Crystal & Space group & System & Method & Remark & Result \\
\hline
protolytic elimination of H$_{2}$ from SiH$_{2}$I$_{2}$ + CH$_{3}$OH to form SiHI$_{2}$OCH$_{3}$ in the gas phase & - & - & transition-state theory with Eckart tunneling on r2SCAN-D4//ωB97X-D3(BJ) & the same calculation in ωB97M-V missed its lab check on rates & log10 of the high-pressure-limit rate constant (cm³ molecule⁻¹ s⁻¹) at 100 °C -28.2; log10 of the high-pressure-limit rate constant (cm³ molecule⁻¹ s⁻¹) at 200 °C -25.4; log10 of the high-pressure-limit rate constant (cm³ molecule⁻¹ s⁻¹) at 300 °C -23.5; log10 of the high-pressure-limit rate constant (cm³ molecule⁻¹ s⁻¹) at 400 °C -22.1 \\
P-for-Al substitution at the CSL interface of NiAl(110) and 3C-SiC(111) (Si-terminated) & - & one solute atom per 1.16 nm², matched at 10:14 surface cells, rotated by 10.9°, SiC strained by 1.4% and -0.6% & GGA-PBEsol & the same calculation in r2SCAN missed its lab check; an idealized interface, with no sites tried inside the SiC & free-surface minus interface segregation energy per solute atom (Rice-Wang, negative = embrittling), with the solute on the NiAl fracture surface 0.09 eV \\
cubic TiN (titanium nitride) & Fm$\bar{3}$m, cubic & carbon on the nitrogen sublattice at the γ$_{us}$ configuration for (110) slip by 1/2[1$\bar{1}$0] & r²SCAN & - & QTAIM charge of C in the site adjacent to the fault plane -1.86 e; nearest-neighbor distance of C on the site nearest the fault plane 1.998 angstrom; Bader charge of C far from the fault -1.98 e; shortest bond length of C in the bulk-like region away from the fault 2.09 angstrom; relaxation volume far from the fault 1.2 Å3 \\
tetragonal Mo$_{2}$N (dimolybdenum nitride) & I4$_{1}$/amd, tetragonal & freestanding (101) thin film (t = 0.75 nm), 12 atomic layers, both faces Mo-terminated and cut 0.94 Å above the next Mo/N layer, 300 K, current along [1-1-1] & RPBE on rescaled r2SCAN geometries & not checked against measurements & ballistic electrical conductance per unit transverse length 5.39 G₀/nm; Sharvin conductance per unit area 0.553 ×10¹⁵ S/m²; (G$_{bal}$/A)/(G$_{bal}$/A)_bulk 0.619; bulk-normalized conductivity (CRTA, same τ as bulk) 0.364 \\
cubic Cu (copper) & Fm$\bar{3}$m, cubic & (111) cleavage through a layer of substitutional Sb on Cu sites, 4.52 Sb per nm² or 1 per 4 primitive cells of the plane, neutral cell, cut between atomic planes 2.06 Å apart & r²SCAN & - & tensile stress across the cleavage plane when rigidly opened by 0.25 Å 12.6 GPa; tensile stress across the cleavage plane when rigidly opened by 0.45 Å 14.9 GPa; tensile stress across the cleavage plane when rigidly opened by 0.65 Å 14.1 GPa; tensile stress across the cleavage plane when rigidly opened by 0.9 Å 11.6 GPa; tensile stress across the cleavage plane when rigidly opened by 1.4 Å 6.50 GPa; tensile stress across the cleavage plane when rigidly opened by 2.2 Å 2.13 GPa \\
Br-atom loss on electron ionization of gaseous GeBrI$_{2}$ (products: GeI$_{2}$⁺ + Br + 2 e⁻) & - & - & B2GP-PLYP-D3(BJ)//ωB97X-D3(BJ) & not checked against measurements & thermochemical threshold at 0 K 10.54 eV \\
first transition state in the aqueous cleavage of the Si-C bond of Si(OH)3-C(SiH3)3 (a cluster model of SiC or SiCO) by acid hydrolysis with H3O⁺ & - & 3 further explicit waters, etchant at 1 mol/L, associative path; at this point: Si-O forms & ωB97M-V/SMD//B3LYP-D4 & - & Wiberg bond order (WBO) of the silicon–carbon bond to the leaving group 0.73; IAO charge on the central Si atom 1.80 e; leaving C atom charge (IAO) -1.44 e; WBI(Si–O, forming) 0.20 \\
antipolar o-HfO$_{2}$ (Pbca) with 12.5% of cation sites occupied by Lu and 12.5% by Nb & - & stress-free, one quasi-random Hf24Lu4Nb4O64 cell & GGA-PBEsol & not checked against measurements & shortest lattice parameter of the pseudocubic cell 4.995 angstrom; pseudocubic lattice parameter b$_{pc}$, with a$_{pc}$ ≤ b$_{pc}$ ≤ c$_{pc}$ 5.056 angstrom; largest pseudocubic lattice parameter 5.220 angstrom \\
a-Si$_{3}$N$_{4}$ surface bearing 4.3 NH$_{2}$ groups and 4.3 NH groups per nm² & - & reaction N-H* + RuCp2 → N-Ru(C5H5)* + CpH (RuCp2 = bis(cyclopentadienyl)ruthenium), 1.16 nm² cell & r2SCAN+rVV10 & one patch of a glass that a learned potential made; the slab has a lower form & zero-point correction to the activation energy measured from the separated reactants -0.10 eV \\
methylated amorphous SiO$_{2}$ with 2.8 Si-CH$_{3}$/nm² and 1.4 OH/nm² (model of SiOCH) & - & reaction O-H* + SiHCl3 → O-SiHCl2* + HCl, 1.45 nm² cell, gas at 10 Pa & transition-state theory on r2SCAN+rVV10 & not checked against measurements; one patch of a glass that a learned potential made; the slab may have a lower form & E$_{a}$ for desorption of the gaseous product (Arrhenius, 250 °C) 0.15 eV; base-10 logarithm of the Arrhenius A factor for release of the gaseous product from the surface, in s⁻¹, at 250 °C 14.0; 250 °C desorption rate constant of the gaseous product, as log10(k/s⁻¹) 12.6 \\
wurtzite AlN with Ca on 16.7% of the cation sites and Si on 16.7% of the cation sites & - & (0001) film at 0% biaxial strain, one quasi-random Al32Ca8Si8N48 cell & r2SCAN+rVV10 & not checked against measurements & open-circuit longitudinal sound velocity along the c axis 9.75 km/s \\
2H-molybdenum diselenide & - & Cl incorporated on the Se sublattice & DD-RSH-CAM & this method missed its lab check & maximum stable charge state 1 e \\
OH-terminated amorphous Al$_{2}$O$_{3}$ (7.2 OH nm⁻²) & - & reaction O-H* + Hf(NMe2)4 → O-Hf(NMe2)3* + HNMe2 (Hf(NMe2)4 = tetrakis(dimethylamido)hafnium) at a full inhibitor layer of ethanol (bound by EtOH + OH* → C2H5O* + H2O; 5.4 per nm²), 1.11 nm² cell, gas at 10 Pa & transition-state theory on optB88-vdW//r2SCAN+rVV10 & not checked against measurements; a surface atom is drawn up, over an unknown barrier; from a constrained structure, not a true saddle; one patch of a glass that a learned potential made; the slab has a lower form; the top may be a constrained point on the way into the layer; with estimated vibrations & log10(net TOF / s⁻¹) at 150 °C, without competing reactions -9.7; log10(net TOF / s⁻¹) at 250 °C, without competing reactions -8.9; log10(net TOF / s⁻¹) at 350 °C, without competing reactions -8.3 \\
cubic Si (silicon) & Fd$\bar{3}$m, cubic & H_i at the core of the undissociated screw dislocation, Burgers vector 1/2⟨110⟩, line along ⟨110⟩, core structure: glide set, reconstructed with a double period, one defect per 15.4 Å of line & r²SCAN & not checked against measurements & ε(+1/0) − E$_{VBM}$,bulk at the core 0.33 eV; charge transition level ε(+1/-1) in the bulk, relative to the VBM 0.56 eV \\
BH$_{2}$ adsorbed on the Mo (321) facet & - & - & rev-vdW-DF2 & this method missed its lab check & formation energy (reference species: BH$_{3}$(g), H$_{2}$(g)) -2.75 eV \\
rock-salt Ga$_{0.75}$Sc$_{0.25}$N doped with 4.17 at.% Gd (cation basis) & - & stress-free, one quasi-random Ga34Sc12Gd2N48 cell & HSE06 on r2SCAN+rVV10 geometries & the same calculation in r2SCAN+rVV10 missed its lab check & energy above the wurtzite phase 522.9 meV per formula unit \\